Calculations on In₂SSeTe (Cm, no. 8) with r2SCAN meta-GGA yield an average of the 4 shortest interatomic distances from the In site of 2.646 Å.